Calculations on neutral v<sub>O</sub> (site 3 of 3) in Mg<sub>4</sub>ZnO<sub>5</sub> in R-3m (40-atom cell, from the pure elements) with PBEsol yield a formation enthalpy of 6.9 eV.

Calculations on neutral O<sub>i</sub> in TiZrS<sub>2</sub>Se<sub>2</sub> in P-3m1 (24-atom cell, from the pure elements) with r2SCAN (remark: doubtful: it includes the strain energy of another functional's geometry) yield a formation enthalpy of 1.3 eV.

With MACE-MPA-0 (machine-learned potential), we obtain for neutral v<sub>Nd</sub> in NdB<sub>6</sub> in Pm-3m (28-atom cell, B-rich) a formation enthalpy of 0.6 eV.

With PBE, we obtain for neutral v<sub>In</sub> in Pd<sub>5</sub>InAs in P4/mmm (28-atom cell, from the pure elements) (remark: doubtful: it includes the strain energy of another functional's geometry) a formation enthalpy of 2.7 eV.

With PBE, we obtain for neutral v<sub>Bi</sub> in Rb<sub>2</sub>Mg<sub>2</sub>SbBi in P4mm (24-atom cell, from the pure elements) (remark: doubtful) a formation enthalpy of 2.6 eV.

Calculations on neutral v<sub>Bi</sub> in TlBiSeTe in R3m (28-atom cell, from the pure elements) with LDA (remark: doubtful) yield a formation enthalpy of 2.3 eV.

Calculations on neutral v<sub>N</sub> (next to 6 Ti) in HfTi<sub>3</sub>N<sub>4</sub> in R-3m (32-atom cell, from the pure elements) with r2SCAN yield a formation enthalpy of 3.1 eV.

With PBEsol, we obtain for neutral v<sub>Se</sub> in Zn<sub>2</sub>SeTe in R3m (28-atom cell, from the pure elements) a formation enthalpy of 3.3 eV.

With r2SCAN+rVV10, we obtain for neutral F<sub>i</sub> in Si<sub>3</sub>C<sub>2</sub> in R-3m (40-atom cell, Si-rich) (remark: doubtful: it includes the strain energy of another functional's geometry) a formation enthalpy of -1.0 eV.

Calculations on neutral v<sub>P</sub> in Al<sub>2</sub>AsP in P-4m2 (64-atom cell, from the pure elements) with PBE+D3(BJ) (remark: doubtful: it includes the strain energy of another functional's geometry) yield a formation enthalpy of 4.3 eV.

With PBEsol, we obtain for neutral C<sub>i</sub> in NiSi<sub>2</sub> in I4/mcm (under +0.8% of biaxial strain in the (001) plane, 24-atom cell, Si-rich) a formation enthalpy of 2.0 eV.

With MACE-MPA-0 (machine-learned potential), we obtain for neutral v<sub>Se</sub> (site 3 of 4) in NbW<sub>3</sub>S<sub>4</sub>Se<sub>4</sub> in P3m1 (36-atom cell, from the pure elements) (remark: doubtful: it includes the strain energy of another functional's geometry) a formation enthalpy of 2.3 eV.

Calculations on a neutral Cu interstitial in Pb2SSe in P4/nmm (32-atom cell, from the pure elements) with r2SCAN (remark: doubtful: it includes the strain energy of another functional's geometry) yield a formation enthalpy of 1.4 eV.

Calculations on neutral v<sub>Ti</sub> (site 2 of 2) in HfTi<sub>2</sub>NbN<sub>4</sub> in Pmm2 (32-atom cell, from the pure elements) with PBEsol (remark: doubtful: it includes the strain energy of another functional's geometry) yield a formation enthalpy of 3.2 eV.

With PBE, we obtain for a neutral Li interstitial in MgZnAl4O8 in F-43m (28-atom cell, from the pure elements) (remark: doubtful: it includes the strain energy of another functional's geometry) a formation enthalpy of 3.6 eV.

Calculations on neutral v<sub>Al</sub> (site 5 of 5) in WMoAl<sub>10</sub> in P312 (36-atom cell, from the pure elements) with PET-OMAD-S (machine-learned potential) yield a formation enthalpy of 1.6 eV.

With PBE+D3(BJ), we obtain for neutral v<sub>Se</sub> (site 3 of 4) in WSSe in Pm (24-atom cell, from the pure elements) a formation enthalpy of 3.0 eV.

With PBE, we obtain for a neutral Cu-on-Al antisite (next to 11 Al and 1 Cu) in CuAl7 in Cmmm (32-atom cell, Cu-rich) a formation enthalpy of -0.3 eV.

Calculations on neutral H<sub>i</sub> in LuScSi<sub>2</sub>O<sub>7</sub> in C2 (33-atom cell, from the pure elements) with PBE (remark: doubtful: it includes the strain energy of another functional's geometry) yield a formation enthalpy of 3.0 eV.

Calculations on neutral v<sub>F</sub> in RbNaF<sub>2</sub> in R-3m (28-atom cell, from the pure elements) with SevenNet-0 (machine-learned potential) yield a formation enthalpy of 4.2 eV.

Calculations on a neutral F vacancy in BaZnAsF in P4/nmm (32-atom cell, from the pure elements) with PBE (remark: doubtful) yield a formation enthalpy of 5.8 eV.

Calculations on neutral P<sub>As</sub> (next to 4 In) in In<sub>4</sub>GaP<sub>3</sub>As<sub>2</sub> in Cm (30-atom cell, from the pure elements) with PBEsol+D3(BJ) (remark: doubtful: it includes the strain energy of another functional's geometry) yield a formation enthalpy of 0.0 eV.

Calculations on neutral v<sub>Se</sub> (site 3 of 3) in WMoSSe<sub>3</sub> in Pmn2<sub>1</sub> (24-atom cell, from the pure elements) with rVV10 yield a formation enthalpy of 2.8 eV.

Calculations on neutral v<sub>Mo</sub> in ZrMo<sub>2</sub> Laves phase (24-atom cell, Mo-rich) with LDA (remark: doubtful: it includes the strain energy of another functional's geometry) yield a formation enthalpy of 3.9 eV.

Calculations on neutral v<sub>S</sub> (site 3 of 6) in WMo<sub>3</sub>S<sub>6</sub>Se<sub>2</sub> in P3m1 (36-atom cell, from the pure elements) with PET-OMat-S+D3(BJ) (machine-learned potential) yield a formation enthalpy of 3.7 eV.

With PBEsol, we obtain for a neutral P interstitial in KMgP in P4/nmm (24-atom cell, from the pure elements) a formation enthalpy of 1.8 eV.

With MACE-MPA-0 (machine-learned potential), we obtain for neutral v<sub>Ti</sub> in cubic SrTiO<sub>3</sub> in Pm-3m (40-atom cell, from the pure elements) a formation enthalpy of 14.6 eV.

With PET-OMAD-S (machine-learned potential), we obtain for neutral v<sub>S</sub> (site 2 of 3) in Zn<sub>5</sub>S<sub>3</sub>Se<sub>2</sub> in Cm (30-atom cell, from the pure elements) a formation enthalpy of 3.7 eV.

With PBE, we obtain for a neutral Al vacancy (site 1 of 2) in Ga2AlN3 in P3m1 (36-atom cell, from the pure elements) a formation enthalpy of 8.7 eV.

With LDA, we obtain for neutral v<sub>As</sub> in Ga<sub>4</sub>As<sub>3</sub>P in P-43m (32-atom cell, from the pure elements) (remark: doubtful: it includes the strain energy of another functional's geometry) a formation enthalpy of 3.5 eV.

With SCAN, we obtain for a neutral Si vacancy (site 2 of 2) in α-Si3N4 in P31c (28-atom cell, Si-rich) (remark: doubtful: it includes the strain energy of another functional's geometry) a formation enthalpy of 11.6 eV.

Calculations on neutral Pb<sub>Sn</sub> in PbSnO<sub>3</sub> in R3c (30-atom cell, from the pure elements) with revPBE+D3(BJ) (remark: doubtful: it includes the strain energy of another functional's geometry) yield a formation enthalpy of 2.9 eV.